formula & space group & theory & remark & energy of mixing from VWO5 and HfWO5 in the Cm structure [meV/atom] \\
\hline
HfVW2O10 & #8 & GGA-PBEsol & doubtful: the cell and its end members may not have kept one structure & -0.892 \\